First-principles data

formula  symmetry  case  functional  result
lead titanium molybdenum oxide Pb2TiMoO6  Fm-3m, cubic  lattice parameters set to Ba2TiMoO6 values  LDA  calculated energy gap 0.00 eV
SiO2 (silicon dioxide)  Ima2, orthorhombic  +1.6% biaxial strain parallel to (001), zero out-of-plane strain  GGA-PBEsol  ΔE vs. the undeformed cell 2.695 meV atom⁻¹; avg. in-plane stress (+ = tension) 1.912 GPa